Compound  Case  Theory  Result
gaseous Ag(hfac)(N2)  hfac: hexafluoroacetylacetonato  PBE0-D3(BJ)  Ag-O distance (centre to ligand) 2.199 Å; Ag-N distance (centre to ligand) 2.127 Å; intrinsic atomic orbital charge on the central Ag 0.75 e; Bader charge on the central Ag 0.75 e
gaseous [Ag(OtBu)]2  -  PBE0-D3(BJ)  Ag-O distance (centre to ligand) 2.215 Å; intrinsic atomic orbital charge on the central Ag 0.67 e; Bader charge on the central Ag 0.61 e; distance between the two central atoms 2.875 Å